Simulation summary

amorphous InGaZnO4, O atom (bonded to 1 In, 1 Ga and 2 Zn; to 1 In, 1 Ga and 1 Zn without the defect; 3.08 Å from the defect) at an O vacancy holding two H (charge 0; as two H on metals; the missing O was bonded to 1 Ga and 2 Zn; nearest metals Zn at 1.5 Å, Zn at 2.7 Å, Zn at 2.8 Å, Zn at 3.5 Å and Ga at 3.5 Å); r2SCAN meta-GGA (remark: such values missed their lab check; a learned potential made the glass; the structure isn't a minimum in HSE06; includes a lasting rearrangement of the glass; the sign means little, as η is near 1); C_Q(¹⁷O): 2.99 MHz; EFG asymmetry parameter η: 0.93